Simulation summary

amorphous phase of SiO2, one Xe atom, guest stationary in the most stable position of one cell, its centre 3.07 Å from the nearest atom of the empty glass, nearest guest–host pair Xe–O at 3.18 Å by r²SCAN+rVV10 (remark: a learned potential made the glass) => highest harmonic vibrational wavenumber of the guest in the rigid glass 90 cm^-1, harmonic vibrational frequency of the guest's 2nd highest mode with the glass atoms frozen 60 cm^-1, 3rd highest harmonic vibrational wavenumber of the guest in the rigid glass 40 cm^-1
porous organosilicate glass (SiCOH) with two methyl groups to three Si (modelled as Si27C18O45H54), one NH3 molecule, at one cell's lowest site, centred 2.47 Å from the nearest atom of the undisturbed glass, closest contact H to O 2.39 Å, at rest by r²SCAN+rVV10 (remark: the glass is a bond-switching model) => highest harmonic vibrational wavenumber of the guest in the rigid glass 3550 cm^-1, harmonic vibrational frequency of the guest's 2nd highest mode with the glass atoms frozen 3540 cm^-1, 3rd highest harmonic vibrational wavenumber of the guest in the rigid glass 3430 cm^-1, guest harm. vib. freq. (4th highest, glass fixed) 1650 cm^-1, guest harm. vib. freq. (5th highest, glass fixed) 1650 cm^-1, guest harm. vib. freq. (6th highest, glass fixed) 1090 cm^-1